Calculated properties

[DFT (r2SCAN)] hexagonal intermetallic Y₂NiOs₃ (space group P6₃/mmc): E_form = -0.34 eV per atom
[DFT (PBE)] rhombohedral Ta₂Re₃O₁₅ (tantalum rhenium oxide) (space group R3̄m): E_form = -2.02 eV per atom
[r2SCAN+rVV10] tetragonal MnClF₂ (space group P4/mmm): E_form = -2.32 eV per atom
[DFT (r2SCAN)] monoclinic La₂NiFeO₆ (lanthanum nickel iron oxide) (space group P2₁/c): E_form = -2.63 eV per atom